At the DFT-HSE06 level, the Mg(Al)-Ga(Al) associate in theta-Al₂O₃ (charge 0, spin 1/2, on the Al site with 4 O at a mean 1.77 Å and the Al site with 6 O at a mean 1.93 Å, about C1 symmetry, nucleus: Al with 6 O at 1.87 to 1.97 Å, 1.97 Å from the atom with the most spin) (remark: HSE06, which gave the structure, may spread the hole too far) shows a ²⁷Al quadrupolar coupling constant of 5.25 MHz, a η of 0.57, a spin density integrated over the atom's Voronoi cell of -0.006 electrons, a s contribution to the site's PAW-sphere spin magnetisation of -0.002 electrons, a spin-up minus spin-down p occupation in the atom's PAW sphere of -0.003 electrons and a Nd↑ − Nd↓ in the atom's PAW sphere of -0.002 electrons.

According to r²SCAN on r²SCAN+rVV10 geometries, an O atom (bonded to 3 Al of the surface) of reacted NO (split into N (on Al) and O (on Al)) on bare Al(111) (coverage 0.91 per nm²) (remark: other products may be lower) has a net Bader charge of the oxygen atom in the ground state of -1.76 e, a QTAIM charge of O in the presence of the core hole, including the hole's charge of -1.07 e and an increase in the adsorbate's Bader electron population with the core hole (an overestimate of the charge transfer) of 0.33.

According to HSE06 ΔSCF on r²SCAN+rVV10 geometries, a C atom (in C8H17FeN2; bonded to 2 N and C) of the adsorbed product of the step O-H* + Fe(iPr-amd)2 → O-Fe(iPr-amd)* + HiPr-amd (iPr-amd = N,N'-diisopropylacetamidinato) on (101) surface of α-cristobalite SiO₂ with a single-silanol density of 4.9 nm⁻² (coverage 0.61 per nm²) (remark: its lab check passed, but had no case like this; the product may have lower forms; less sure, as electrons probably drifted into a level that the hole pulls down) has a binding energy Eb of the carbon 1s level with respect to the vacuum level of the surface without adsorbates (calibrated to one measured line) of 292.13 eV.

According to DFT-r2SCAN, Re on Ti's site in rutile TiO2 (P42/mnm) (net spin 0 μB at charge +3 and 1 μB at charge +2) (remark: depends on the cell's size; from an extrapolated curve; such barriers missed their lab check, and real ones can be far lower) has a classical electron capture barrier at charge +3 from the configuration coordinate diagram of 0.00 eV and a Marcus-theory energy barrier to electron capture, initial charge +3 of 0.00 eV.

At the RPBE//rev-vdW-DF2 level, SiH₃CH₃(ads) → CH₃(ads) + SiH₃(ads) on Mo₃Si(110) (Si termination, Br precoverage 7.4 nm⁻²) (1.35 nm² cell) (remark: the layer rearranges into a higher form than its reference, and a lower one may exist; an adsorbed state may be short-lived; the top lies below the separated reactants or products) shows a transition-state energy relative to the separately adsorbed products of -0.08 eV.

According to r²SCAN+rVV10, the band of the rock of CH3 bonded to Al (the lower in wavenumber of 2 such; one mode per cell) at the reacting site after the step AlHMe2 → AlMe2* + H* on Mo(110) with no preadsorbed species (1.1 nm² cell) (remark: not checked against measurements; the product may have lower forms) has an infrared intensity per cell for polarization perpendicular to the surface of 0.2 km/mol.

At the HSE06 on r²SCAN geometries level, an O atom (bonded to 3 In and 1 Zn; 3.11 Å from the defect) at an O vacancy (charge +2; the missing O was bonded to 2 In and 2 Zn; nearest metals Zn at 2.1 Å, In at 2.2 Å, In at 2.3 Å, Zn at 2.4 Å and Zn at 3.2 Å) in amorphous In-Ga-Zn oxide (In:Ga:Zn = 5:1:6) (remark: such values missed their lab check; a learned potential made the glass) shows a NQCC C_Q for ¹⁷O of 2.07 MHz.

According to r²SCAN+rVV10//rev-vdW-DF2, HCOOH(ads) → HCO(ads) + OH(ads) on Ru(0001) at a p-cymene precoverage of 0.6 nm⁻² (1.59 nm² cell, cymene: p-cymene) (remark: the same calculation in rev-vdW-DF2 missed its lab check on clean surfaces' barriers) has a forward activation barrier from the adsorbed reactant of 0.25 eV.

At the DFT-r2SCAN level, interstitial Li at the 90° Shockley partial in C (Fd3̄m, #227) (Burgers vector 1/6⟨112⟩, line along ⟨110⟩, glide plane (111), core structure: glide set, with the double-period reconstruction, one defect per 10.1 Å of line) (remark: not checked against measurements) shows a Fermi level above the bulk VBM at which the defect at the core changes between charge states +1 and 0 of 2.43 eV and a Fermi level above the bulk VBM at which the defect at the core changes between charge states 0 and -1 of 3.49 eV.

According to r²SCAN+rVV10, the reaction Sn-O + HBr → Sn-Br + H-O of one molecule with one Sn-O bond in glassy SnO₂ (at one 2.17 Å bond picked as typical, with the attacked Sn bonded to 6 O, and the leaving O to 3 Sn at angles of 101° and 106° to the bond) (remark: a learned potential made the glass; the molecule falls apart with no barrier) has a calculated supercell band gap at Γ in the product state of 1.07 eV.

At the r²SCAN+rVV10 level, the reaction Si-O + CH3OH → Si-OCH3 + H-O of one molecule with one Si-O bond in amorphous HfSiO4 (at one 1.59 Å bond picked for a low product, with the attacked Si bonded to 4 O, and the leaving O to 1 Si and 1 Hf at an angle of 103° to the bond, before the molecule comes) (remark: a learned potential made the glass) shows a net Bader charge of the silicon atom under attack of 3.23 e and a Bader charge q(O) of the leaving atom of -1.45 e.

At the PW6B95-D3(BJ)//ωB97X-D3(BJ) level, the reactant complex of the gas-phase ligand exchange Ti(CH3CH(CH3)O)4 + Al(CH3)3 → Ti(CH3CH(CH3)O)3(CH3) + Al(CH3CH(CH3)O)(CH3)2 (singlet) (remark: not checked against measurements) shows a relative enthalpy ΔH at 298 K (isolated reactants taken as zero) of -110.3 kJ mol⁻¹.